Computed values

Formula, Space group, Case, experimental value, Functional, Work function φ [eV]
(131) GaPt4BaGe surface, "Cmmm, no. 65", -, -, r²SCAN+rVV10, 3.29
(132) Rh5MoTi6 surface, "Cmmm, no. 65", -, -, DFT (r2SCAN), 4.43
(10-12) HfN surface, "P6_3/mmc, no. 194", -, HfN (Fm-3m): work function 3.7 eV, DFT (r2SCAN), 3.58
Zr2Cu2Si3, Cmcm, (010) surface, -, DFT (r2SCAN), 4.43
(10-11) Re3VZr2 surface, "P6_3/mmc, no. 194", -, -, DFT (r2SCAN), 3.47
(013) CoWSi surface, "Pnma, no. 62", -, -, DFT (r2SCAN), 4.58
(001) SnLaH surface, "Cmcm, no. 63", -, -, DFT (r2SCAN), 3.41
(001) Pt2Ta surface, "Cmcm, no. 63", -, -, DFT (r2SCAN), 4.96
(321) A15 W surface, -, -, "W (phase not stated): work function 4.5 eV ((321) face, 78 K, field emission)", DFT (r2SCAN), 4.36
ScPt5Si, P4/mmm, (001) surface, -, DFT (r2SCAN), 5.13
6R-CaSi2, R-3m, (10-17) surface, -, DFT (r2SCAN), 3.71
FePdSb6, C2/m, "(10-1) surface, no spin", -, DFT (r2SCAN), 4.76
HfTi2C, Cmmm, (010) surface, -, DFT (r2SCAN), 3.19
CaMgPd, Pnma, (210) surface, -, r²SCAN+rVV10, 3.38
(11-20) PdRe3 surface, "P6_3/mmc, no. 194", -, -, DFT (r2SCAN), 4.56
(11-20) Nb3ZrN4 surface, "P-6m2, no. 187", -, -, DFT (r2SCAN), 4.50
(100) Ga3AgMg2 surface, "Pmm2, no. 25", -, -, DFT (r2SCAN), 3.54
Bi3OSe3, P63/m, (11-22) surface, -, r²SCAN+rVV10, 4.11
(100) BeGd2EuO5 surface, "P2_1/c, no. 14", -, -, DFT (r2SCAN), 2.09
ScC, Pnma, (001) surface, -, DFT (PBEsol), 3.31
(011) AlZrHf2N surface, "Cmcm, no. 63", -, -, DFT (r2SCAN), 3.72
(112) W2B surface, "I4/mcm, no. 140", -, -, DFT (r2SCAN), 4.20
TaPd12In3, P4/mmm, (112) surface, -, DFT (r2SCAN), 4.47
UZrC2, R-3m, (10-14) surface, -, r²SCAN+rVV10, 2.62